Simulation summary

formula & system & method & remark & result \\
\hline
Si(110), with one H on each top Si atom & etch step Cl2(g) → Cl (on a further Si) + Cl (on the site's own Si and its neighbour H), with the surface's Si-H (the named bond) parted (the first reaction of Cl2 near the Si-H end group's bond of (*Si)(*SiH)2SiH), 1.25 nm² cell & transition-state theory on rev-vdW-DF2//r2SCAN+rVV10 & r2SCAN+rVV10 missed its lab check on barriers; a lower path may exist; another bond may react more easily & log10 of the reaction rate per free site in s⁻¹ from the gas phase at 1 Torr and 25 °C 2.7; log10 of the reaction rate per free site in s⁻¹ from the gas phase at 1 Torr and 250 °C 2.8; log10 of the reaction rate per free site in s⁻¹ from the gas phase at 1 Torr and 600 °C 3.1; log10 of the elementary-step rate constant in s⁻¹ from the adsorbed state at T = 25 °C 8.9; log10 of the elementary-step rate constant in s⁻¹ from the adsorbed state at T = 250 °C 10.4 \\
gas-phase ion-pair formation e⁻ + GeH3(NHtBu) → GeH2(NHtBu)⁺ + H⁻ + e⁻ & - & PBE0-D3(BJ)//ωB97X-D3(BJ) & not checked against measurements & thermochemical threshold at 0 K 9.06 eV \\
bare (111) face of copper & reaction C11H19O2* + H2O → Hthd + OH* at a full inhibitor layer of 2,2,6,6-tetramethyl-3,5-heptanedione (enol) (bound by Hthd → C11H19O2* + ½ H2; 1.3 per nm²), supercell area 1.48 nm², p_gas = 10 Pa & transition-state theory on optB88-vdW//r2SCAN+rVV10 & r2SCAN+rVV10 missed its lab check on layers' densities and losses; includes a rearrangement of the surface & Arrhenius E_a of the reaction from the adsorbed state at 250 °C 0.30 eV; log10[k(250 °C)/s⁻¹] for the adsorbed precursor state reacting 9.4 \\
a-InGaZnO₄ at a low density of 4.75 g/cm³ & Ga atom (bonded to 4 O; 3.20 Å from the defect) at an O vacancy holding one H (charge -1; as H on metal; the missing O was bonded to 1 In, 1 Ga and 1 Zn; nearest metals Zn at 1.6 Å, Ga at 2.0 Å, In at 2.5 Å, Ga at 3.2 Å and Zn at 3.7 Å) & HSE06 on r2SCAN geometries & such values missed their lab check; a learned potential made the glass; metals trap two of the electrons, and in HSE06 such forms are almost never as stable as charge +1 & ⁷¹Ga C_Q 15.0 MHz \\
cubic yttria & Sb atom occupying an Y lattice site (SbY), charge state -2, at the Y site coordinated by 6 O at 2.25–2.33 Å & r²SCAN & - & net atomic charge from Bader analysis for one O atom 3.4 Å from the center of the defect -1.42 e; mean Bader charge per atom for 3 Y atoms lying 3.6 Å from the defect center 2.19 e; net atomic charge from Bader analysis for one O atom 3.7 Å from the center of the defect -1.47 e; net atomic charge from Bader analysis for one Y atom 3.7 Å from the center of the defect 2.20 e; net atomic charge from Bader analysis for one O atom 3.9 Å from the center of the defect -1.47 e; net atomic charge from Bader analysis for one Y atom 4.1 Å from the center of the defect 2.20 e \\
unsupported 6-cation-layer (101) slab cleaved from ferroelectric o-ZrO₂ (Pca21) & polar axis ∥ c, adsorbate-free & r2SCAN+rVV10 & not checked against measurements; it may have no barrier to the lower form; only metastable; the k-mesh can miss a band edge & E_vac − E_CBM(bulk) at the positive polar face 1.44 eV; electron affinity χ of the negatively poled surface, referenced to the bulk conduction band minimum 2.93 eV \\
gaseous TaCl4(OH) & name: tetrachloro(hydroxo)tantalum & binary-encounter-Bethe (BEB) theory on Hartree-Fock orbitals with an ωB97M-V threshold & not checked against measurements; Hartree-Fock's electronic state may differ from DFT's & maximum total electron-impact ionization cross section 16.8 Å²; incident electron energy at maximum ionization cross section 76 eV \\
a-InZnO (In:Zn = 1:2) & O atom (bonded to 2 In and 2 Zn at 2.04 to 2.13 Å) (the higher in coupling of 2 such), pristine, quenched model 2 & r²SCAN & such values missed their lab check; a learned potential made the glass & ¹⁷O C_Q 2.85 MHz; asymmetry parameter η of the electric field gradient tensor 0.18 \\